Computed values

PET-OMat-S (machine-learned potential) gives Hg3Pb2S4Se (space group Imm2) (remark: without LO-TO splitting) a highest zone-center phonon of 235 cm⁻¹.
r²SCAN gives AlKGeO4 (space group P31c) a density of 3.132 g/cm³, a mean distance to the nearest neighbour of 1.913 Å, a lattice constant a of 5.238 Å, a lattice constant c of 9.046 Å and a mean distance from the Ge site to its 4 nearest neighbours of 1.743 Å.
GGA-PBE gives SnGeSTe (space group Cm) (-1% uniaxial strain along [010]) an energy relative to the unstrained cell of 0.466 meV/atom and a uniaxial stress, positive in tension of -0.516 GPa.
GGA-PBE gives Ni6Mn2Zr3 (space group Pmmn) a volume of 14 Å³ per atom.